Compound	Symmetry	Method	Result
Pt1 V8	I4/mmm, tetragonal	HSEsol	cell volume per atom 13 Å^3/atom
Al1 As1 In1 Sb1	Pmm2, orthorhombic	GLLB-SC	computed E_gap 0.6 eV